DFT results

crystal & symmetry & functional & remark & result \\
\hline
cubic BaZrO$_3$(100)/cubic GeTe(100) & - & r2SCAN+rVV10 & - & work of separation 0.599 J/m²; shortest distance across 3.17 Å; interface dipole 0.399 eV \\
In$_3$ClF$_2$ & P4/nmm, #129 & hybrid DFT (HSE06) & - & theoretical band gap 0.95 eV \\
ErIrB$_4$ (041) & Pbam, #55 & DFT (r2SCAN) & - & work function 4.21 eV \\
orthorhombic Ni$_2$Si(100)/rhombohedral BaTiF$_6$(10$\bar{1}$0) & - & r2SCAN+rVV10 & - & shortest distance across 1.96 Å; interface dipole -0.0182 eV \\
cubic Cu(111)/rhombohedral Ba$_3$V$_2$O$_8$(0001) & - & r2SCAN+rVV10 & this method failed a lab check: work of separation & work of separation 0.407 J/m² \\
cubic KF(100)/cubic La$_2$Hf$_2$O$_7$(110) & - & r2SCAN+rVV10 & - & work of separation 0.660 J/m²; shortest distance across 2.17 Å; interface dipole -1.12 eV \\
P42/mnm ZnF2(100) on I41/amd HfSiO4(110), fit 2 & - & r2SCAN+rVV10 with HSE06 band edges & - & valence offset (film less substrate) -1.35 eV; conduction offset (film less substrate) -2.48 eV \\
orthorhombic TaB(010)/cubic BAs(110) & - & r2SCAN+rVV10 & this method failed a lab check: work of separation & work of separation 3.79 J/m² \\